Simulation summary

Formula & Space group & Case & Method & Remark & Defect formation energy [eV] \\
\hline
In$_4$BAs$_2$Sb$_3$ & #8 & neutral In$_{As}$ defect (site 2 of 2), vs. pure elements, 30 atoms/cell & GGA-PBE & doubtful: it includes the strain energy of another functional's geometry & 2.10 \\
ordered PbS$_{0.5}$Se$_{0.5}$ & #129 & neutral Se$_{Pb}$ defect (next to 1 S and 5 Se), vs. pure elements, 32 atoms/cell & LDA & doubtful: it includes the strain energy of another functional's geometry & 2.44 \\
ordered GaP$_{0.75}$As$_{0.25}$ & #115 & neutral Ga$_{P}$ defect (site 2 of 2), vs. pure elements, 32 atoms/cell & PET-OMat-S (machine-learned potential) & - & 2.32 \\
Ti$_3$V$_2$Si$_3$ & #193 & neutral Va$_{V}$ defect, vs. pure elements, 32 atoms/cell & r²SCAN & - & 2.95 \\
Cu$_3$NbSe$_3$S & #160 & neutral Va$_{S}$ defect, vs. pure elements, 32 atoms/cell & PW91 & doubtful: it includes the strain energy of another functional's geometry & 3.74 \\
ordered AlSe$_{0.5}$S$_{0.5}$ & #187 & neutral Se$_{i}$ defect, vs. pure elements, 32 atoms/cell & PBE+D3 & - & -0.09 \\
ZnS & #136 & neutral Va$_{Zn}$ defect, 32-atom cell, S-rich growth conditions & revPBE & doubtful: it includes the strain energy of another functional's geometry & 2.24 \\
ordered CuIn$_{0.5}$Al$_{0.5}$O$_2$ & #164 & neutral Al$_{In}$ defect, vs. pure elements, 32 atoms/cell & PET-OMat-S (machine-learned potential) & - & -4.07 \\
Cr3Si-type Nb$_3$Sb & - & neutral Va$_{Nb}$ defect, 32-atom cell, Nb-rich growth conditions & SevenNet-0 (machine-learned potential) & - & 1.14 \\
Ge$_2$Sc$_2$Te$_5$ & #164 & neutral Va$_{Te}$ defect (next to 6 Ge), vs. pure elements, 36 atoms/cell & LDA & doubtful: it includes the strain energy of another functional's geometry & 2.78 \\
ThAl$_4$C$_4$ & #87 & neutral Va$_{C}$ defect, vs. pure elements, 27 atoms/cell & PET-OMat-S (machine-learned potential) & - & 1.03 \\
ordered Si$_{0.5}$Sn$_{0.25}$Ge$_{0.25}$O$_2$ & #35 & neutral Va$_{O}$ defect (next to 1 Ge, 1 Si and 1 Sn), vs. pure elements, 24 atoms/cell & MACE-MPA-0 (machine-learned potential) & - & 4.95 \\
ordered Ta$_{0.5}$Nb$_{0.5}$WSe$_4$ & #25 & neutral Nb$_{W}$ defect (site 1 of 2), vs. pure elements, 24 atoms/cell & PBE+D3(BJ) & - & -0.91 \\
ferroelectric SnPS$_3$ & - & neutral Va$_{S}$ defect (site 1 of 6), vs. pure elements, 40 atoms/cell & r²SCAN & - & 1.25 \\
K2PdC2 & P-3m1 & neutral C vacancy, 30-atom cell, from the pure elements & GGA-PBEsol & doubtful: it includes the strain energy of another functional's geometry & 3.72 \\
layered Li$_2$MnO$_3$ & #12 & neutral Va$_{Mn}$ defect, vs. pure elements, 36 atoms/cell & GGA-PBEsol & - & 8.01 \\
GeBi$_4$Te$_7$ & #164 & neutral Va$_{Te}$ defect (site 4 of 4), vs. pure elements, 36 atoms/cell & rVV10 & doubtful & 1.96 \\
Mg2SSe & R-3m & neutral Mg interstitial, 28-atom cell, from the pure elements & PET-OMat-S (machine-learned potential) & - & 3.94 \\
W2Mo2S7Te & Cm & neutral S vacancy (site 2 of 7), 24-atom cell, from the pure elements & GGA-PBE & doubtful: it includes the strain energy of another functional's geometry & 3.09 \\
Sn5SiGe6 & P3m1 & neutral Ge vacancy (site 4 of 6), 36-atom cell, from the pure elements & SevenNet-l3i5 (machine-learned potential) & - & 0.78 \\
TaNbO$_5$ & #6 & neutral Va$_{O}$ defect (site 4 of 5), vs. pure elements, 28 atoms/cell & GGA-PBEsol & - & 5.84 \\
A15 Mo$_3$Al & #223 & neutral H$_{i}$ defect, 32-atom cell, Mo-rich growth conditions & WC & doubtful: it includes the strain energy of another functional's geometry & 0.12 \\
WMoSe4 & P-6m2 & neutral Se-on-Mo antisite, under -1.2% of biaxial strain in the (0001) plane, 24-atom cell, from the pure elements & GGA-PBE & doubtful: it includes the strain energy of another functional's geometry & 5.61 \\
D023 Pd$_3$Tl & - & neutral Va$_{Pd}$ defect (site 1 of 3), 32-atom cell, Pd-rich growth conditions & r²SCAN+D3(BJ)-ATM & doubtful: it includes the strain energy of another functional's geometry & 1.12 \\
ordered MoSe$_{1.5}$Te$_{0.5}$ & #156 & neutral Te$_{i}$ defect, vs. pure elements, 24 atoms/cell & PET-OMat-S+D3(BJ) (machine-learned potential) & - & 3.42 \\
Ca$_6$BiSiN$_2$ & #225 & neutral Bi$_{Si}$ defect, vs. pure elements, 40 atoms/cell & rev-vdW-DF2 & doubtful: it includes the strain energy of another functional's geometry & -2.18 \\
Nb$_2$CSn MAX phase & - & neutral C$_{i}$ defect, vs. pure elements, 32 atoms/cell & PET-OMat-S (machine-learned potential) & - & 3.20 \\
In2GaAlO6 & R3 & neutral Ga-on-In antisite (site 1 of 2), 40-atom cell, from the pure elements & SevenNet-l3i5 (machine-learned potential) & - & -0.41 \\
SnSi3O8 & Cmmm & neutral O vacancy (next to 3 Si), 24-atom cell, from the pure elements & GGA-PBE & - & 5.92 \\
BiSeI & #62 & neutral Se$_{i}$ defect, vs. pure elements, 24 atoms/cell & PET-MAD-S 1.6+D3(BJ) (machine-learned potential) & - & 1.35 \\
GaAlNP & #156 & neutral Va$_{Ga}$ defect, vs. pure elements, 36 atoms/cell & GGA-PBE & - & 2.96 \\
Sr2GaSbO6 & I4/m & neutral O vacancy (4-fold site), 40-atom cell, from the pure elements & PBEsol+D3(BJ) & doubtful: it includes the strain energy of another functional's geometry & 3.50 \\